Simulation summary

## the reaction Al(CH3)2* + Ti(CH3)Cl3* → Al(CH3)2Cl* + Ti(CH3)Cl2* on Al-terminated γ-TiAl(110)
harmonic transition-state theory on optB88-vdW//rev-vdW-DF2 results
remark: the same calculation in rev-vdW-DF2 missed its lab check on barriers; only an estimate, as no saddle converged
log10 of the forward rate constant in s⁻¹ (200 °C, per site at unit coverages): 7.5
log10 of the forward rate constant in s⁻¹ (300 °C, per site at unit coverages): 8.3
log10 of the forward rate constant in s⁻¹ (400 °C, per site at unit coverages): 8.8
log10 of the backward rate constant in s⁻¹ (300 °C, per site at unit coverages): 9.6

## cyclo[C(CHC)CCCHCHCH]* + O* → cyclo[C(CC)CCCHCHCH]* + OH* on Mo(321)
harmonic transition-state theory on r2SCAN+rVV10//rev-vdW-DF2 results
remark: the same calculation in rev-vdW-DF2 missed its lab check on barriers
log10 of the forward rate constant in s⁻¹ (200 °C, per site at unit coverages): -6.3
log10 of the forward rate constant in s⁻¹ (300 °C, per site at unit coverages): -2.8
log10 of the forward rate constant in s⁻¹ (400 °C, per site at unit coverages): -0.4
log10 of the backward rate constant in s⁻¹ (300 °C, per site at unit coverages): 1.9

## *CH2CHCHCO → *CHCHCHCO + *H over Ru(0001)
harmonic transition-state theory on optB88-vdW//rev-vdW-DF2 results
remark: the same calculation in rev-vdW-DF2 missed its lab check on barriers
log10 of the forward rate constant in s⁻¹ (200 °C): 8.3
log10 of the forward rate constant in s⁻¹ (300 °C): 9.1
log10 of the forward rate constant in s⁻¹ (400 °C): 9.6
log10 of the backward rate constant in s⁻¹ (300 °C, per site at unit coverages): 6.2
log10 of the reaction probability per collision from the gas (300 °C): 0.0

## reaction AlCpI* → AlI* + (Cp)* on Al/Rh-terminated RhAl(110)
harmonic transition-state theory on RPBE//rev-vdW-DF2 results
log10 of the forward rate constant in s⁻¹ (200 °C): 11.3
log10 of the forward rate constant in s⁻¹ (300 °C): 11.7
log10 of the forward rate constant in s⁻¹ (400 °C): 12.0
log10 of the backward rate constant in s⁻¹ (300 °C, per site at unit coverages): 9.7

## surface reaction CH3CHC(O)CHCHCHCH(ads) + O(ads) → CH3CHC(O)CHCHCHC(ads) + OH(ads) on Rh(111)
harmonic transition-state theory on r2SCAN+rVV10//rev-vdW-DF2 results
remark: the same calculation in rev-vdW-DF2 missed its lab check on barriers; the slab's lower magnetic state isn't used
log10 of the forward rate constant in s⁻¹ (200 °C, per site at unit coverages): 0.4
log10 of the forward rate constant in s⁻¹ (300 °C, per site at unit coverages): 2.7
log10 of the forward rate constant in s⁻¹ (400 °C, per site at unit coverages): 4.3
log10 of the backward rate constant in s⁻¹ (300 °C, per site at unit coverages): 3.3

## cleavage of SiI3CH3* into CH3* and SiI3* on PtSi(011) terminated by Si (axis convention b < a < c)
harmonic transition-state theory on r2SCAN+rVV10//rev-vdW-DF2 results
remark: the same calculation in rev-vdW-DF2 missed its lab check on barriers; only an estimate, as no saddle converged; further bonds break past the saddle
log10 of the forward rate constant in s⁻¹ (200 °C): -3.2
log10 of the forward rate constant in s⁻¹ (300 °C): -0.3
log10 of the forward rate constant in s⁻¹ (400 °C): 1.7
log10 of the reaction probability per collision from the gas (300 °C): -11.5

## COOH* → CO2* + H* step on ruthenium/silicon-terminated CsCl-type RuSi(110)
harmonic transition-state theory on RPBE//rev-vdW-DF2 results
log10 of the forward rate constant in s⁻¹ (200 °C): 2.5
log10 of the forward rate constant in s⁻¹ (300 °C): 4.3
log10 of the forward rate constant in s⁻¹ (400 °C): 5.6
log10 of the backward rate constant in s⁻¹ (300 °C, per site at unit coverages): -2.1

## reaction SiClCH3(a) → SiCH3(a) + Cl(a) on RhSi(011) in the MnP structure with Si termination (axes b < a < c)
harmonic transition-state theory on r2SCAN+rVV10//rev-vdW-DF2 results
remark: the same calculation in rev-vdW-DF2 missed its lab check on barriers
log10 of the forward rate constant in s⁻¹ (200 °C): 10.3
log10 of the forward rate constant in s⁻¹ (300 °C): 10.8
log10 of the forward rate constant in s⁻¹ (400 °C): 11.1
log10 of the backward rate constant in s⁻¹ (300 °C, per site at unit coverages): 9.9

## Ta(NH2)(HF)* dissociation into Ta(NH2)* + HF* on the nitrogen-terminated (10-11) surface of ε-TaN
harmonic transition-state theory on optB88-vdW//rev-vdW-DF2 results
remark: the same calculation in rev-vdW-DF2 missed its lab check on barriers; freeing the products takes more than this barrier; a reactant or product has no intact minimum
log10 of the forward rate constant in s⁻¹ (200 °C): 10.6
log10 of the forward rate constant in s⁻¹ (300 °C): 11.0
log10 of the forward rate constant in s⁻¹ (400 °C): 11.3

## reaction ScCp2* + H* → Sc(Cp)* + CpH* on Al/Sc-terminated Al3Sc(111)
harmonic transition-state theory on rev-vdW-DF2 results
remark: this method missed its lab check on barriers; only an estimate, as no saddle converged
log10 of the forward rate constant in s⁻¹ (200 °C, per site at unit coverages): -2.0
log10 of the forward rate constant in s⁻¹ (300 °C, per site at unit coverages): 0.6
log10 of the forward rate constant in s⁻¹ (400 °C, per site at unit coverages): 2.4
log10 of the backward rate constant in s⁻¹ (300 °C, per site at unit coverages): 8.5

## the reaction NH2* + O* → NH* + OH* on Co/Si-terminated CoSi2(110)
harmonic transition-state theory on rev-vdW-DF2 results
remark: this method missed its lab check on barriers
log10 of the forward rate constant in s⁻¹ (200 °C, per site at unit coverages): 6.9
log10 of the forward rate constant in s⁻¹ (300 °C, per site at unit coverages): 8.0
log10 of the forward rate constant in s⁻¹ (400 °C, per site at unit coverages): 8.7
log10 of the backward rate constant in s⁻¹ (300 °C, per site at unit coverages): 12.9

## reaction Ni(cyclo[C(CHCH3)CHCHCHCH])(EtCp)* → Ni(EtCp)* + cyclo[C(CHCH3)CHCHCHCH]* on Al/Ni-terminated NiAl(110)
harmonic transition-state theory on r2SCAN+rVV10//rev-vdW-DF2 results
remark: the same calculation in rev-vdW-DF2 missed its lab check on barriers; no saddle, as the path falls straight to the products
log10 of the forward rate constant in s⁻¹ (200 °C): 10.3
log10 of the forward rate constant in s⁻¹ (300 °C): 10.8
log10 of the forward rate constant in s⁻¹ (400 °C): 11.2
log10 of the backward rate constant in s⁻¹ (300 °C, per site at unit coverages): 0.3

## elementary step SiIN(CH3)2* + * → SiN(CH3)2* + I* on tetragonal WSi2(112) with Si termination
harmonic transition-state theory on r2SCAN+rVV10//rev-vdW-DF2 results
remark: the same calculation in rev-vdW-DF2 missed its lab check on barriers
log10 of the forward rate constant in s⁻¹ (200 °C): 11.2
log10 of the forward rate constant in s⁻¹ (300 °C): 11.4
log10 of the forward rate constant in s⁻¹ (400 °C): 11.5
log10 of the backward rate constant in s⁻¹ (300 °C, per site at unit coverages): 9.7

## reaction AlH(dmap)* → Al(dmap)* + H* on Cu(111), dmap: 1-dimethylamino-2-propoxide
harmonic transition-state theory on RPBE//rev-vdW-DF2 results
log10 of the forward rate constant in s⁻¹ (200 °C): 12.9
log10 of the forward rate constant in s⁻¹ (300 °C): 13.0
log10 of the forward rate constant in s⁻¹ (400 °C): 13.1
log10 of the backward rate constant in s⁻¹ (300 °C, per site at unit coverages): 11.1

## reaction SiCH2CHCH2* → CH2CHCH2* + Si* on Si-terminated IrSi(011) (axes b < a < c)
harmonic transition-state theory on optB88-vdW//rev-vdW-DF2 results
remark: the same calculation in rev-vdW-DF2 missed its lab check on barriers; only an estimate, as no saddle converged
log10 of the forward rate constant in s⁻¹ (200 °C): 9.8
log10 of the forward rate constant in s⁻¹ (300 °C): 10.6
log10 of the forward rate constant in s⁻¹ (400 °C): 11.2
log10 of the backward rate constant in s⁻¹ (300 °C, per site at unit coverages): 11.0

## loss of one N atom from adsorbed CCN to the Al/Ir-terminated IrAl(110) surface, leaving C2* and N*
harmonic transition-state theory on r2SCAN+rVV10//rev-vdW-DF2 results
remark: the same calculation in rev-vdW-DF2 missed its lab check on barriers
log10 of the forward rate constant in s⁻¹ (200 °C): -8.0
log10 of the forward rate constant in s⁻¹ (300 °C): -4.6
log10 of the forward rate constant in s⁻¹ (400 °C): -2.1
log10 of the backward rate constant in s⁻¹ (300 °C, per site at unit coverages): -8.0

## TiH(NH)F* fragmentation step giving TiHF* + NH* on a TiN(100) slab with an N/Ti mixed termination
harmonic transition-state theory on RPBE//rev-vdW-DF2 results
remark: the saddle has no imaginary mode on a rigid slab
log10 of the forward rate constant in s⁻¹ (200 °C): -11.6
log10 of the forward rate constant in s⁻¹ (300 °C): -7.2
log10 of the forward rate constant in s⁻¹ (400 °C): -4.2
log10 of the backward rate constant in s⁻¹ (300 °C, per site at unit coverages): 9.9

## cleavage of iodine from surface-bound SiI2N(CH3)2, with SiIN(CH3)2 and I both staying adsorbed, on TaSi2(10-12) terminated by silicon
harmonic transition-state theory on RPBE//rev-vdW-DF2 results
log10 of the forward rate constant in s⁻¹ (200 °C): 8.2
log10 of the forward rate constant in s⁻¹ (300 °C): 8.9
log10 of the forward rate constant in s⁻¹ (400 °C): 9.5

## Si2H6* → 2 SiH3* on the Si-terminated TiSi(210) surface (b < c < a)
harmonic transition-state theory on optB88-vdW//rev-vdW-DF2 results
remark: the same calculation in rev-vdW-DF2 missed its lab check on barriers; an adsorbate has partly split
log10 of the forward rate constant in s⁻¹ (200 °C): 7.8
log10 of the forward rate constant in s⁻¹ (300 °C): 8.8
log10 of the forward rate constant in s⁻¹ (400 °C): 9.4

## surface reaction CH2N(ads) → CH2(ads) + N(ads) on C49-TiSi2(021) with Si termination (lattice parameters a < c < b)
harmonic transition-state theory on r2SCAN+rVV10//rev-vdW-DF2 results
remark: the same calculation in rev-vdW-DF2 missed its lab check on barriers
log10 of the forward rate constant in s⁻¹ (200 °C): 4.0
log10 of the forward rate constant in s⁻¹ (300 °C): 5.6
log10 of the forward rate constant in s⁻¹ (400 °C): 6.8
log10 of the backward rate constant in s⁻¹ (300 °C, per site at unit coverages): -1.5

## the reaction cyclo[CH(O)CHCHCHCH]* → CHCHCHCHCHO* on Co(0001)
harmonic transition-state theory on RPBE//rev-vdW-DF2 results
log10 of the forward rate constant in s⁻¹ (200 °C): 7.7
log10 of the forward rate constant in s⁻¹ (300 °C): 8.6
log10 of the forward rate constant in s⁻¹ (400 °C): 9.3
log10 of the backward rate constant in s⁻¹ (300 °C): 6.3

## the reaction Mo((CH3)3CNH)((CH3)3CN)(NH2)* → Mo((CH3)3CNH2)((CH3)3CN)(NH)* on Mo/N-terminated β-Mo2N(001)
harmonic transition-state theory on r2SCAN+rVV10//rev-vdW-DF2 results
remark: the same calculation in rev-vdW-DF2 missed its lab check on barriers; the program warned about an electronic state
log10 of the forward rate constant in s⁻¹ (200 °C): -1.1
log10 of the forward rate constant in s⁻¹ (300 °C): 1.6
log10 of the forward rate constant in s⁻¹ (400 °C): 3.5

## the reaction HCN* → CH* + N* on Al-terminated RuAl(100)
harmonic transition-state theory on r2SCAN+rVV10//rev-vdW-DF2 results
remark: the same calculation in rev-vdW-DF2 missed its lab check on barriers
log10 of the forward rate constant in s⁻¹ (200 °C): -4.6
log10 of the forward rate constant in s⁻¹ (300 °C): -1.4
log10 of the forward rate constant in s⁻¹ (400 °C): 0.8
log10 of the backward rate constant in s⁻¹ (300 °C, per site at unit coverages): 1.7
log10 of the reaction probability per collision from the gas (300 °C): -4.7

## surface reaction CH2CN(ads) + O(ads) → CHCN(ads) + OH(ads) on Ni(111)
harmonic transition-state theory on r2SCAN+rVV10//rev-vdW-DF2 results
remark: the same calculation in rev-vdW-DF2 missed its lab check on barriers
log10 of the forward rate constant in s⁻¹ (200 °C, per site at unit coverages): 1.4
log10 of the forward rate constant in s⁻¹ (300 °C, per site at unit coverages): 3.4
log10 of the forward rate constant in s⁻¹ (400 °C, per site at unit coverages): 4.8
log10 of the backward rate constant in s⁻¹ (300 °C, per site at unit coverages): 5.0

## the reaction SiCl2N(C(CH3)(NCH3))(CH3)* → SiClN(C(CH3)(NCH3))(CH3)* + Cl* on Sc/Si-terminated ScSi(010) (axes c < a < b)
harmonic transition-state theory on r2SCAN+rVV10//rev-vdW-DF2 results
remark: the same calculation in rev-vdW-DF2 missed its lab check on barriers
log10 of the forward rate constant in s⁻¹ (200 °C): 10.5
log10 of the forward rate constant in s⁻¹ (300 °C): 10.8
log10 of the forward rate constant in s⁻¹ (400 °C): 11.0

## SiH3SiH2* fragmentation step giving SiH3* + SiH2* on a NiSi(111) slab with an Ni/Si mixed termination
harmonic transition-state theory on optB88-vdW//rev-vdW-DF2 results
remark: the same calculation in rev-vdW-DF2 missed its lab check on barriers; the saddle has no imaginary mode on a rigid slab; an earlier saddle may be higher
log10 of the forward rate constant in s⁻¹ (200 °C): 8.6
log10 of the forward rate constant in s⁻¹ (300 °C): 9.1
log10 of the forward rate constant in s⁻¹ (400 °C): 9.5
log10 of the backward rate constant in s⁻¹ (300 °C, per site at unit coverages): 4.8

## cleavage of hydrogen from surface-bound CH3CCH, with CH3CC and H both staying adsorbed, on Al3Ta(110) terminated by aluminum
harmonic transition-state theory on optB88-vdW//rev-vdW-DF2 results
remark: the same calculation in rev-vdW-DF2 missed its lab check on barriers
log10 of the forward rate constant in s⁻¹ (200 °C): 0.9
log10 of the forward rate constant in s⁻¹ (300 °C): 3.2
log10 of the forward rate constant in s⁻¹ (400 °C): 4.7
log10 of the backward rate constant in s⁻¹ (300 °C, per site at unit coverages): 7.2
log10 of the reaction probability per collision from the gas (300 °C): -0.3

## decomposition of adsorbed COH to adsorbed OH and adsorbed atomic carbon over the Ni-terminated (100) surface of δ-Ni2Si (lattice constants b < a < c)
harmonic transition-state theory on optB88-vdW//rev-vdW-DF2 results
remark: the same calculation in rev-vdW-DF2 missed its lab check on barriers
log10 of the forward rate constant in s⁻¹ (200 °C): 1.3
log10 of the forward rate constant in s⁻¹ (300 °C): 3.3
log10 of the forward rate constant in s⁻¹ (400 °C): 4.7
log10 of the backward rate constant in s⁻¹ (300 °C, per site at unit coverages): 0.3

## surface reaction WCl5(ads) + Al(ads) → WCl4(ads) + AlCl(ads) on W(110)
harmonic transition-state theory on r2SCAN+rVV10//rev-vdW-DF2 results
remark: the same calculation in rev-vdW-DF2 missed its lab check on barriers; only an estimate, as no saddle converged
log10 of the forward rate constant in s⁻¹ (200 °C, per site at unit coverages): 10.6
log10 of the forward rate constant in s⁻¹ (300 °C, per site at unit coverages): 10.9
log10 of the forward rate constant in s⁻¹ (400 °C, per site at unit coverages): 11.1
log10 of the backward rate constant in s⁻¹ (300 °C, per site at unit coverages): 3.6

## *IrO(CH2CHCHCH2) → *Ir(CH2CHCHCH2) + *O over Ir(111)
harmonic transition-state theory on rev-vdW-DF2 results
remark: this method missed its lab check on barriers
log10 of the forward rate constant in s⁻¹ (200 °C): 8.1
log10 of the forward rate constant in s⁻¹ (300 °C): 9.0
log10 of the forward rate constant in s⁻¹ (400 °C): 9.7
log10 of the backward rate constant in s⁻¹ (300 °C, per site at unit coverages): 8.3